Relaxed structures from a DFT study of interstitial O near the interface of amorphous ZrO2 on amorphous Al2O3

They can include metastable forms and reference structures, such as a clean host or a free molecule. Learned potentials proposed many of the starting structures, and made any amorphous part.

A periodic cell (Al52O159Zr40, charge +2), relaxed in r2SCAN:
251
Lattice="11 0 0 0 11 0 0 0 23.5601" pbc="T T T"
O 0.695 4.479 0.142
Al 3.261 7.112 0.114
Zr 0.01 6.53 0.168
Zr 4.614 2.205 0.424
Zr 1.106 9.438 0.374
O 9.595 3.069 0.525
O 7.051 7.225 0.492
O 2.312 0.119 0.579
O 3.718 5.389 0.57
Zr 8.121 1.754 0.83
O 10.081 8.268 1.042
Zr 8.015 8.88 1.067
Zr 4.466 9.952 1.074
O 1.648 7.532 1.292
O 4.36 7.755 1.442
O 8.585 10.9 1.426
O 7.429 4.969 1.583
O 0.84 1.916 1.653
O 6.303 9.794 1.774
Zr 5.352 5.765 1.874
O 4.336 1.033 2.001
O 4.994 3.638 1.997
O 10.205 5.841 2.11
Zr 10.998 3.772 2.154
O 0.749 9.808 2.383
O 6.955 1.589 2.603
Zr 2.075 0.578 2.754
O 3.326 9.844 2.769
O 1.629 4.304 3.042
Zr 10.642 8.06 3.042
O 8.497 8.916 3.113
Zr 2.982 7.908 3.3
Zr 8.309 5.345 3.371
O 3.951 6.126 3.392
O 6.657 6.701 3.365
Zr 7.44 10.753 3.462
Zr 5.187 2.364 3.583
O 9.495 3.604 3.573
O 1.242 7.07 3.934
O 9.081 0.772 4.147
O 3.294 1.591 4.111
O 6.945 3.931 4.203
O 0.963 0.79 4.436
O 9.398 6.958 4.39
O 6.014 9.549 4.438
Zr 2.662 4.96 4.579
O 4.407 3.885 4.706
Zr 7.456 7.933 4.863
O 10.877 8.989 4.947
Zr 8.35 2.517 5.007
O 6.479 1.459 5.178
O 3.428 8.308 5.265
Zr 10.394 10.872 5.47
O 8.411 9.749 5.586
O 1.775 3.42 5.651
O 7.536 5.989 5.702
Zr 2.332 1.451 5.951
Zr 5.856 4.737 5.969
Zr 10.918 7.169 6.034
O 1.625 5.927 6.143
Zr 4.794 9.488 6.13
O 4.144 0.461 6.302
O 10.015 1.976 6.257
O 10.216 5.197 6.3
O 4.203 5.895 6.453
O 7.709 3.487 6.714
O 6.512 8.333 6.655
O 1.298 10.904 6.724
O 4.866 3.318 7.212
Zr 0.765 4.196 7.244
Zr 5.78 1.49 7.427
O 1.128 8.142 7.393
Zr 8.507 5.3 7.533
Zr 2.935 6.969 7.54
O 9.916 10.479 7.528
O 9.391 7.371 7.628
Zr 7.827 9.724 7.555
O 7.787 0.84 7.677
O 1.569 2.366 7.923
O 5.835 10.395 7.883
O 6.447 5.365 7.978
O 3.776 8.785 7.984
Zr 9.55 1.669 8.231
O 10.029 3.785 8.433
Zr 0.723 9.915 8.366
O 1.536 5.619 8.563
O 4.042 1.1 8.873
Zr 5.106 4.338 9.038
O 6.199 2.538 9.21
O 10.968 0.769 9.498
O 4.02 6.212 9.507
O 8.41 9.303 9.489
Zr 4.374 10.12 9.493
O 8.632 5.652 9.571
O 3.22 3.723 9.747
O 2.207 10.505 9.737
Zr 2.273 1.87 9.776
Zr 9.511 7.501 9.921
O 0.124 8.759 9.989
O 8.897 2.232 10.108
O 5.775 8.524 10.206
Zr 2.113 5.386 10.487
O 5.929 0.033 10.579
O 0.862 3.733 10.647
Zr 9.594 4.101 10.613
O 2.258 7.477 10.773
Zr 5.669 1.95 11.089
O 5.574 4.108 11.078
O 10.689 6.057 11.134
Zr 4.436 7.404 11.21
Zr 7.3 9.643 11.184
Zr 10.141 0.919 11.419
O 3.747 1.634 11.45
Zr 1.636 9.295 11.443
O 3.748 9.352 11.425
O 8.476 7.869 11.608
O 1.317 1.451 11.731
O 8.209 0.378 11.941
O 8.23 4.489 12.129
O 10.174 2.756 12.252
Al 6.51 4.88 12.287
O 3.215 5.835 12.297
O 6.144 6.611 12.253
O 10.923 10.23 12.255
Al 0.885 3.178 12.369
Al 2.764 1.249 12.905
Al 10.662 6.228 12.923
O 0.497 7.974 12.862
O 6.455 2.118 12.953
Al 7.553 7.384 13.129
O 6.967 9.133 13.168
O 0.578 4.723 13.291
O 2.107 10.463 13.373
Al 8.098 1.354 13.532
O 2.222 2.899 13.549
O 9.037 6.307 13.717
O 1.067 7.117 13.83
O 4.216 0.65 13.867
O 9.787 0.753 13.89
Al 2.939 6.444 13.948
O 6.613 4.622 14.043
O 3.634 8.145 14.044
Al 0.286 10.691 14.044
Al 8.382 4.558 14.149
Al 5.608 1.536 14.422
Al 3.58 9.99 14.407
O 8.651 2.839 14.463
O 7.022 0.484 14.739
O 4.487 5.884 14.713
Al 6.875 9.718 14.844
Al 1.529 3.98 14.895
O 6.806 7.337 14.916
O 0.852 1.177 15.075
Al 10.203 2.101 15.118
Al 4.986 7.58 15.198
Al 5.456 4.6 15.348
O 2.103 5.64 15.34
O 5.192 9.491 15.422
O 10.821 9.629 15.381
O 5.222 2.831 15.572
O 10.838 3.784 15.562
O 8.237 9.175 15.832
O 8.418 5.181 15.984
O 3.002 10.664 15.958
Al 8.214 7.307 16.097
Al 2.174 1.232 16.246
O 2.389 3.074 16.206
O 9.99 7.054 16.376
O 9.634 1.201 16.529
Al 9.331 10.402 16.549
Al 10.217 5.163 16.628
Al 0.075 8.432 16.66
O 4.364 7.388 16.85
Al 2.232 6.173 17.048
O 5.855 4.87 17.097
Al 4.343 10.228 17.162
O 5.21 0.72 17.338
Al 5.482 2.384 17.331
O 1.638 7.866 17.327
Al 7.634 4.611 17.517
O 7.226 2.806 17.553
O 0.678 5.471 17.572
O 7.38 7.135 17.69
Al 8.496 1.621 17.774
O 10.362 9.663 17.805
O 8.017 10.94 17.825
O 2.46 1.452 17.963
Al 2.529 3.305 17.991
Al 5.64 7.607 18.022
O 9.539 4.327 18.121
O 3.177 5.126 18.113
O 5.577 9.339 18.206
O 2.997 10.009 18.415
O 4.383 3.111 18.597
Al 4.888 4.944 18.66
Al 2.133 8.595 18.879
Al 6.941 10.167 18.941
O 1.128 3.493 19.133
O 9.121 2.017 19.344
Al 0.12 5.024 19.259
O 7.611 5.073 19.262
O 5.317 6.554 19.371
Al 10.675 10.324 19.426
Al 2.662 0.441 19.479
Al 8.023 6.911 19.472
O 9.757 6.761 19.659
O 7.699 8.776 19.73
O 0.836 0.579 19.756
Al 8.794 3.782 19.802
O 0.672 8.931 19.829
O 1.133 6.194 20.182
O 3.048 7.873 20.171
O 6.684 0.383 20.274
Al 0.948 2.259 20.398
O 5.328 4.394 20.448
O 2.712 1.964 20.474
Al 3.952 3.172 20.598
Al 0.01 7.504 20.611
O 9.429 10.739 20.576
Al 8.242 1.236 20.734
O 10.236 4.198 20.749
O 3.718 10.595 20.777
Al 2.692 6.273 21.029
O 7.807 3 21.069
Al 5.696 6.041 21.196
O 7.267 6.888 21.195
O 2.974 4.49 21.363
Al 7.237 8.627 21.435
Al 3.95 8.822 21.404
Al 5.264 0.236 21.452
O 5.041 2.176 21.6
O 5.652 9.32 21.67
Al 6.352 3.416 21.865
O 4.31 6.92 21.955
O 0.41 2.374 22.102
O 0.045 8.039 22.303
Al 9.505 10.584 22.331
O 8.44 0.968 22.501
Al 10.315 3.821 22.564
O 6.334 5.024 22.611
O 8.381 9.252 22.609
O 1.932 6.323 22.675
O 9.385 5.475 22.941
Al 2.466 4.517 23.134
O 3.093 8.893 23.053
O 0.045 10.929 23.07
O 5.078 0.297 23.229
O 2.736 2.742 23.439
Al 1.245 1.497 23.486
O 6.559 2.655 23.515
Al 7.712 5.684 23.503

A periodic cell (Al52O159Zr40, charge +2), relaxed in r2SCAN:
251
Lattice="11 0 0 0 11 0 0 0 23.5601" pbc="T T T"
O 0.709 4.448 0.088
Zr 10.984 6.483 0.098
Al 3.244 7.083 0.131
Zr 1.124 9.428 0.287
Zr 4.64 2.207 0.383
O 6.998 7.256 0.394
O 2.368 0.096 0.519
O 9.651 3.023 0.502
O 3.691 5.377 0.602
Zr 8.154 1.747 0.78
Zr 4.476 9.943 1.003
O 1.493 7.536 1.17
O 9.988 8.087 1.182
Zr 8.029 8.794 1.225
O 4.392 7.702 1.448
O 7.525 5.005 1.461
O 8.525 10.88 1.47
O 0.895 1.846 1.623
Zr 5.466 5.723 1.759
O 6.247 9.751 1.841
O 5.061 3.635 1.94
O 4.366 1.031 1.972
Zr 0.062 3.704 2.124
O 10.375 5.705 2.081
O 0.751 9.825 2.273
O 7.057 1.701 2.592
Zr 2.11 0.514 2.704
O 3.356 9.793 2.744
Zr 0.113 7.875 2.954
O 1.697 4.175 3.092
Zr 8.418 5.36 3.249
O 6.955 6.839 3.169
O 8.456 9.104 3.291
Zr 7.379 10.839 3.4
Zr 5.228 2.383 3.536
O 9.542 3.509 3.518
O 4.429 6.047 3.547
Zr 3.607 7.928 3.516
O 1.914 6.982 3.616
O 3.371 1.459 4.102
O 7.02 4.013 4.168
O 9.59 6.935 4.228
O 1.017 0.766 4.447
O 9.004 0.555 4.547
Zr 2.69 5.04 4.54
O 6.099 9.594 4.565
O 4.402 3.796 4.678
O 0.294 8.844 4.784
Zr 7.534 7.988 4.854
Zr 8.432 2.536 5.049
O 6.505 1.496 5.124
Zr 10.633 10.62 5.423
O 3.645 8.268 5.528
O 7.456 6.107 5.724
O 1.939 3.457 5.756
Zr 2.49 1.487 5.89
Zr 5.817 4.757 5.867
O 1.369 6.035 5.94
O 9.037 9.002 5.954
Zr 10.546 7.268 6.153
O 10.137 2.4 6.267
O 9.964 5.261 6.286
O 4.293 0.546 6.427
O 3.987 5.764 6.406
Zr 4.937 9.581 6.393
O 7.51 3.49 6.682
O 6.66 8.518 6.769
O 1.542 10.89 6.756
Zr 0.551 4.191 7.046
O 4.841 3.271 7.154
Zr 5.99 1.584 7.367
Zr 2.787 7.031 7.367
O 0.971 8.193 7.38
O 8.039 0.888 7.503
O 10.168 10.574 7.492
Zr 8.338 5.263 7.633
Zr 8.054 9.791 7.657
O 6.277 5.433 7.918
O 9.307 7.222 7.893
O 3.671 8.906 8.049
O 1.163 2.372 8.072
O 5.979 10.542 8.087
Zr 9.895 1.693 8.21
O 1.399 5.582 8.382
Zr 1.014 9.945 8.414
O 9.876 3.916 8.475
Zr 4.96 4.31 8.92
O 4.052 1.167 9.16
O 6.239 2.607 9.195
O 3.825 6.289 9.354
O 0.081 0.58 9.597
O 3.085 3.776 9.607
O 8.575 9.395 9.567
Zr 4.352 10.125 9.639
O 8.367 5.607 9.71
Zr 2.176 1.85 9.862
O 2.276 10.524 9.942
O 9.088 2.118 10.042
Zr 9.358 7.346 10
O 1.58 7.758 10.059
O 0.288 8.468 10.087
O 5.876 8.563 10.152
Zr 1.962 5.404 10.294
Zr 9.524 4.047 10.638
O 0.834 3.744 10.674
Zr 5.468 1.988 10.989
O 5.425 4.242 10.996
Zr 4.676 7.185 11.025
O 5.714 10.993 10.972
O 10.596 6.044 11.116
Zr 7.304 9.711 11.236
O 3.656 8.908 11.341
Zr 10.17 0.888 11.466
O 3.587 1.911 11.555
O 8.423 7.927 11.653
O 1.225 1.48 11.828
Zr 1.589 9.021 11.828
O 8.188 0.435 11.921
O 3.052 6.18 11.996
O 8.168 4.387 12.126
O 6.212 6.541 12.205
O 10.131 2.792 12.254
Al 6.467 4.764 12.28
O 10.914 10.102 12.293
Al 0.833 3.258 12.417
O 6.371 2.238 12.838
Al 10.701 6.303 12.943
Al 2.681 1.322 12.976
O 1.038 7.505 13.072
Al 7.509 7.379 13.159
O 6.907 9.136 13.173
O 0.619 4.836 13.28
O 2.083 10.492 13.396
Al 8.055 1.454 13.469
O 2.155 2.957 13.599
O 8.996 6.314 13.624
O 4.164 0.694 13.847
O 9.785 0.803 13.806
Al 2.718 6.597 13.777
O 6.59 4.665 14.052
O 3.458 8.235 14.13
Al 0.246 10.717 14.072
Al 8.36 4.601 14.152
Al 5.547 1.637 14.33
O 8.613 2.876 14.462
O 4.363 5.924 14.52
Al 3.545 10.051 14.466
O 6.953 0.569 14.629
Al 6.786 9.818 14.812
Al 1.518 4.065 14.903
O 6.693 7.301 14.895
O 0.811 1.169 15.104
Al 10.168 2.106 15.107
Al 4.851 7.585 15.159
Al 5.353 4.692 15.286
O 2.015 5.776 15.264
O 10.729 9.627 15.341
O 5.135 9.515 15.409
O 5.149 2.905 15.501
O 10.835 3.751 15.521
O 10.699 6.783 15.668
O 8.121 9.213 15.791
O 8.456 5.29 15.972
O 2.965 10.732 15.985
Al 8.007 7.365 16.122
O 2.366 3.139 16.209
Al 2.133 1.292 16.277
O 9.511 1.167 16.455
Al 10.28 5.093 16.592
Al 0.144 8.489 16.621
Al 9.287 10.366 16.551
O 9.744 7.323 16.723
O 4.317 7.355 16.831
O 5.847 4.903 17.036
Al 2.218 6.219 17.014
Al 4.312 10.307 17.189
O 5.233 0.762 17.26
Al 5.45 2.429 17.252
O 1.649 7.905 17.352
O 7.202 2.815 17.477
Al 7.65 4.607 17.47
O 0.679 5.484 17.597
Al 8.41 1.573 17.741
O 7.278 7.206 17.722
O 10.431 9.749 17.772
O 8.002 10.869 17.864
O 2.447 1.498 17.977
Al 2.529 3.345 17.989
Al 5.544 7.636 18.04
O 9.538 4.289 18.065
O 3.182 5.159 18.076
O 5.521 9.368 18.23
O 2.974 10.044 18.427
O 4.386 3.137 18.566
Al 4.901 4.955 18.626
Al 2.118 8.633 18.897
Al 6.926 10.109 18.998
O 1.156 3.517 19.148
O 7.581 5.065 19.212
O 9.057 1.986 19.298
Al 0.119 5.006 19.252
O 5.293 6.56 19.393
Al 10.677 10.353 19.418
Al 2.656 0.461 19.488
Al 7.952 6.879 19.498
Al 8.777 3.768 19.741
O 9.686 6.778 19.688
O 0.833 0.593 19.785
O 7.597 8.71 19.846
O 0.648 8.943 19.837
O 1.079 6.2 20.208
O 3.028 7.874 20.169
O 6.668 0.363 20.289
Al 0.976 2.275 20.388
O 5.343 4.375 20.431
O 2.731 1.961 20.491
Al 3.961 3.171 20.576
Al 10.956 7.521 20.596
O 9.401 10.692 20.564
Al 8.235 1.216 20.719
O 10.225 4.153 20.704
O 3.72 10.574 20.802
Al 2.66 6.274 21.01
O 7.822 3 21.063
Al 5.634 6.008 21.201
O 2.984 4.497 21.341
O 7.261 6.787 21.298
Al 3.947 8.807 21.401
Al 5.261 0.217 21.454
O 5.039 2.173 21.602
Al 7.207 8.546 21.582
Al 6.354 3.405 21.842
O 5.633 9.289 21.758
O 4.283 6.91 21.958
O 0.426 2.357 22.083
O 10.987 8.065 22.302
Al 9.486 10.525 22.321
O 8.449 0.934 22.481
Al 10.316 3.783 22.52
O 6.217 4.988 22.659
O 1.929 6.316 22.661
O 8.37 9.22 22.723
O 9.368 5.429 22.87
O 0.031 10.919 23.049
Al 2.474 4.506 23.106
O 3.1 8.859 23.066
O 5.148 0.307 23.234
Al 7.685 5.752 23.321
Al 1.278 1.478 23.442
O 2.756 2.735 23.419
O 6.594 2.639 23.488

A periodic cell (Al52O159Zr40, charge +2), relaxed in r2SCAN:
251
Lattice="11 0 0 0 11 0 0 0 23.5601" pbc="T T T"
O 0.699 4.494 0.139
Al 3.267 7.124 0.1
Zr 0.013 6.544 0.163
Zr 4.613 2.222 0.416
Zr 1.107 9.45 0.377
O 9.599 3.082 0.524
O 7.058 7.232 0.505
O 2.311 0.131 0.579
O 3.72 5.399 0.556
Zr 8.122 1.771 0.83
O 10.085 8.277 1.043
Zr 8.021 8.891 1.066
Zr 4.468 9.966 1.066
O 1.654 7.539 1.284
O 4.364 7.764 1.431
O 8.588 10.912 1.424
O 7.433 4.967 1.583
O 0.845 1.927 1.654
O 6.306 9.807 1.771
Zr 5.351 5.773 1.868
O 4.339 1.046 1.993
O 4.995 3.646 1.991
O 10.209 5.85 2.109
Zr 0.004 3.783 2.152
O 0.754 9.808 2.389
O 6.961 1.596 2.602
Zr 2.078 0.584 2.756
O 3.33 9.852 2.756
Zr 10.643 8.055 3.045
O 1.628 4.306 3.054
O 8.499 8.92 3.114
Zr 2.979 7.912 3.283
Zr 8.307 5.34 3.372
O 3.947 6.129 3.379
O 6.655 6.696 3.367
Zr 7.438 10.76 3.462
Zr 5.189 2.367 3.574
O 9.499 3.601 3.572
O 1.244 7.064 3.93
O 3.302 1.587 4.113
O 9.088 0.758 4.155
O 6.948 3.922 4.2
O 0.974 0.778 4.448
O 9.399 6.953 4.392
O 6.026 9.545 4.441
Zr 2.666 4.969 4.587
O 4.411 3.888 4.692
Zr 7.459 7.931 4.862
Zr 8.359 2.508 5.007
O 10.886 8.978 4.954
O 6.491 1.442 5.166
O 3.429 8.32 5.238
Zr 10.405 10.86 5.479
O 8.428 9.727 5.601
O 1.796 3.413 5.66
O 7.534 5.981 5.699
Zr 2.345 1.438 5.957
Zr 5.853 4.731 5.959
Zr 10.912 7.158 6.04
Zr 4.791 9.469 6.131
O 1.614 5.919 6.15
O 4.157 0.441 6.294
O 10.022 1.962 6.264
O 10.21 5.187 6.306
O 4.189 5.888 6.428
O 7.7 3.475 6.706
O 6.513 8.319 6.655
O 1.313 10.89 6.742
O 4.865 3.289 7.193
Zr 0.761 4.173 7.243
Zr 5.792 1.464 7.411
O 1.126 8.115 7.411
Zr 8.5 5.282 7.529
O 9.933 10.461 7.542
Zr 2.929 6.935 7.562
O 9.382 7.365 7.633
Zr 7.834 9.699 7.563
O 7.803 0.818 7.669
O 1.566 2.349 7.928
O 5.843 10.38 7.89
O 6.435 5.346 7.968
O 3.777 8.762 7.986
Zr 9.571 1.628 8.24
O 10.014 3.753 8.429
Zr 0.74 9.889 8.38
O 1.554 5.565 8.568
O 4.029 1.066 8.873
Zr 5.107 4.291 9.017
O 6.202 2.497 9.197
O 0.002 0.743 9.519
O 4.038 6.172 9.455
O 8.424 9.301 9.502
Zr 4.385 10.096 9.499
O 8.622 5.629 9.562
Zr 2.274 1.83 9.775
O 3.225 3.688 9.759
O 2.221 10.465 9.769
Zr 9.5 7.486 9.923
O 0.118 8.747 10.011
O 8.922 2.18 10.12
O 5.812 8.507 10.175
Zr 2.138 5.343 10.505
O 5.927 0.01 10.603
O 0.84 3.732 10.637
Zr 9.578 4.056 10.592
O 2.259 7.434 10.659
Zr 5.667 1.933 11.084
O 5.593 4.085 11.053
O 10.645 6.081 11.13
Zr 4.475 7.353 11.145
Zr 7.31 9.628 11.194
O 3.749 1.617 11.45
O 3.761 9.273 11.419
Zr 10.18 0.882 11.451
Zr 1.644 9.241 11.455
O 8.472 7.854 11.627
O 1.32 1.453 11.746
O 8.241 0.342 11.955
O 8.229 4.447 12.117
O 3.337 5.82 12.242
O 6.153 6.587 12.24
O 10.182 2.749 12.263
Al 6.513 4.855 12.275
O 10.969 10.157 12.295
Al 0.886 3.189 12.363
Al 2.773 1.261 12.913
O 6.484 2.107 12.936
Al 10.516 6.111 12.892
Al 7.521 7.37 13.139
O 1.537 7.666 13.082
O 0.656 4.802 13.221
O 6.951 9.121 13.18
O 2.144 10.491 13.389
Al 8.12 1.339 13.525
O 2.225 2.929 13.541
O 0.232 7.649 13.508
O 8.938 6.241 13.726
O 4.252 0.67 13.856
O 9.824 0.758 13.876
Al 2.984 6.479 13.866
O 6.567 4.59 14.037
O 3.705 8.172 14.082
Al 0.326 10.694 14.06
Al 8.325 4.524 14.198
Al 5.641 1.55 14.416
Al 3.615 10.021 14.42
O 8.636 2.816 14.48
O 7.042 0.483 14.739
O 4.454 5.878 14.757
Al 1.522 4.073 14.852
O 6.789 7.336 14.938
Al 6.878 9.721 14.851
O 0.869 1.201 15.075
Al 10.22 2.119 15.109
O 2.005 5.808 15.237
Al 4.985 7.577 15.242
Al 5.429 4.588 15.363
O 10.84 9.668 15.423
O 10.827 3.83 15.498
O 5.21 9.52 15.472
O 5.23 2.812 15.597
O 8.246 9.183 15.834
O 8.399 5.171 16
O 3.048 10.741 15.958
Al 8.198 7.321 16.112
Al 2.198 1.304 16.225
O 2.388 3.167 16.173
O 9.968 7.062 16.378
O 9.649 1.224 16.528
Al 10.216 5.172 16.615
Al 9.326 10.425 16.561
Al 0.048 8.441 16.686
O 4.339 7.404 16.88
Al 2.241 6.23 16.992
O 5.851 4.878 17.103
Al 4.36 10.268 17.177
O 1.623 7.901 17.332
O 5.244 0.735 17.448
Al 5.493 2.399 17.366
Al 7.629 4.631 17.538
O 0.698 5.488 17.532
O 7.235 2.829 17.576
O 7.362 7.151 17.7
Al 8.514 1.649 17.777
O 10.334 9.668 17.825
O 8.017 10.971 17.819
O 2.466 1.518 17.939
Al 2.523 3.369 17.965
Al 5.625 7.628 18.046
O 9.563 4.351 18.125
O 3.18 5.168 18.061
O 5.564 9.353 18.23
O 2.986 10.048 18.401
O 4.371 3.151 18.603
Al 4.876 4.971 18.657
Al 2.134 8.627 18.878
Al 6.929 10.207 18.934
O 1.141 3.534 19.126
Al 0.127 5.058 19.235
O 9.137 2.041 19.349
O 7.624 5.1 19.274
O 5.303 6.569 19.383
Al 10.676 10.352 19.43
Al 2.657 0.488 19.452
Al 8.026 6.94 19.475
O 9.763 6.796 19.649
O 0.831 0.62 19.725
O 7.698 8.811 19.721
Al 8.81 3.81 19.806
O 0.681 8.967 19.837
O 1.141 6.229 20.158
O 3.054 7.904 20.164
O 6.694 0.411 20.28
Al 0.941 2.294 20.388
O 2.706 1.99 20.471
O 5.335 4.412 20.451
Al 3.953 3.194 20.588
Al 0.017 7.533 20.606
O 9.435 10.764 20.584
Al 8.252 1.26 20.738
O 10.257 4.223 20.746
O 3.716 10.627 20.759
Al 2.695 6.299 21.018
O 7.823 3.025 21.075
Al 5.7 6.06 21.198
O 7.264 6.922 21.19
O 2.973 4.514 21.346
Al 5.264 0.264 21.443
Al 7.236 8.66 21.424
Al 3.948 8.851 21.399
O 5.041 2.197 21.592
O 5.647 9.348 21.661
Al 6.356 3.436 21.858
O 4.309 6.941 21.952
O 0.407 2.386 22.097
O 0.045 8.055 22.302
Al 9.504 10.602 22.338
O 8.441 0.986 22.505
Al 10.318 3.835 22.562
O 6.341 5.044 22.611
O 8.378 9.269 22.608
O 1.931 6.34 22.662
O 9.387 5.487 22.939
O 3.093 8.911 23.047
Al 2.466 4.532 23.12
O 0.045 10.943 23.074
O 5.072 0.315 23.22
O 2.735 2.756 23.426
Al 1.244 1.51 23.483
O 6.559 2.669 23.509
Al 7.718 5.693 23.511
